First-principles data

With r2SCAN meta-GGA, we obtain for ReIrB4 (space group Pmma) a formation energy of -0.3 eV/atom.